## BaSr$_2$V$_2$O$_8$ (R3m)
WC results
remark: doubtful: it includes the strain energy of another functional's geometry
energy of mixing from Ba3V2O8 and Sr3V2O8 in the R-3m structure: 18.13 meV/atom

## Ba2SrV2O8 (R-3m)
LDA results
remark: doubtful: it includes the strain energy of another functional's geometry
energy of mixing from Ba3V2O8 and Sr3V2O8 in the R-3m structure: 17.28 meV/atom